Computed values

crystal; symmetry; system; theory; theoretical band gap [eV]
Th2N2Se; P-3m1; (11-20) face, 4.0 Å slab; HSE06; 2.33